compound & space group & case & method & work function φ [eV] \\
\hline
MgAgZn & Cmcm & (130) surface & r²SCAN & 4.01 \\
Ta4GeB & P4/mcc & (101) surface & r²SCAN & 3.73 \\
BaAu$_{2}$Bi$_{4}$ & No. 136 & (100) slab & r2SCAN+rVV10 & 3.35 \\
C14 Laves phase ZrRu$_{2}$ & - & (10-11) slab & r²SCAN & 3.70 \\
Zr2GaSb3 & P-4m2 & (111) surface & r²SCAN & 4.40 \\
Zr4RuTe4 & I4/m & (100) surface & r²SCAN & 3.73 \\
Ni$_{2}$Al & No. 164 & (10-10) slab, nonmagnetic calculation & r²SCAN & 4.57 \\
ZrNi4Ge2 & P42/mnm & (201) surface, no spin & r²SCAN & 4.53 \\
Sr$_{2}$SnBi$_{2}$ & No. 71 & (121) slab & r²SCAN & 3.46 \\
In$_{5}$Bi$_{2}$Te & No. 140 & (110) slab & r2SCAN+rVV10 & 4.03 \\
Sr$_{2}$RuN$_{2}$ & No. 139 & (001) slab & r2SCAN+rVV10 & 1.62 \\
ThTaGe2 & Pnma & (210) surface & r2SCAN+rVV10 & 3.90 \\
Pd7In5 & C2/m & (221) surface & r²SCAN & 4.57 \\
HfZr$_{2}$O & No. 15 & (31-2) slab & LDA & 3.95 \\
Pd$_{5}$HgP & No. 123 & (101) slab & r²SCAN & 4.51 \\
NaAu$_{4}$Cd$_{2}$ & No. 139 & (103) slab & r²SCAN & 4.06 \\